Calculated properties

At the PBEsol level, Ge$_{2}$SnSiO$_{8}$ [Immm] shows a V/N of 9.7 Å³/atom.

According to vdW-DF-C09, PtAgCu$_{2}$ [R-3m] (-0.8% strain applied along the [0001] axis) has a N(E) within ~0.2 eV of E$_{F}$ of 0.369 states/eV per atom.

At the SevenNet-0 (machine-learned potential) level, Co$_{3}$Pd$_{4}$Sn$_{4}$ [P3m1] shows a K$_{0}$ of 129 GPa.

At the MACE-MPA-0 (machine-learned potential) level, GeZrSi$_{2}$O$_{8}$ [I-4m2] shows a lowest zone-center optical phonon frequency (negative if imaginary) of -124.6 cm⁻¹.

According to PBE, LaCu2Si2 [I4/mmm] has a V/N of 17.2 Å³/atom.

At the PBE level, InGa4P5 [R3m] (at 1 GPa) shows a V/N of 21.8 Å³/atom.

According to PBEsol, Pb$_{2}$NbZrO$_{6}$ [P4/mmm] has a N(E) within ~0.2 eV of E$_{F}$ of 0.372 states/eV per atom.

At the PBEsol level, Au$_{4}$InAg [R3] (ε$_{biax}$ = +2% in the (0001) plane) shows a V/N of 17.9 Å³/atom.

At the PBEsol level, AlBAs$_{2}$ [R3m] (remark: without LO-TO splitting) shows a highest Γ-point phonon frequency of 631 cm⁻¹.

According to LDA, ordered Ge$_{0.125}$Si$_{0.875}$ [Amm2] (at 3 gigapascals) has a V/N of 19.2 Å³/atom.

According to PBE, NaBaZrBiO$_{6}$ [P4$_{2}$/mmc] (remark: doubtful) has a calculated VBM–CBM gap of 1.09 eV.

At the AM05 level, Hf2Nb [P-3m1] (at 1 GPa) shows a N(E) within ~0.2 eV of E$_{F}$ of 0.984 states/eV per atom.